Computed values

| formula | space group | case | method | result |
|---|---|---|---|---|
| KRbSn2O3 | R-3m | - | SevenNet-0+D3(BJ) (machine-learned potential) | atomic volume 22.3 Å^3/atom |
| LaYAl2O6 | R32 | neutral Y-on-La antisite defect (Y(La)), 40-atom host supercell | HSEsol | calculated maximum gap around the Fermi energy 6.302 eV; calculated gap between the highest occupied and lowest unoccupied levels 6.302 eV |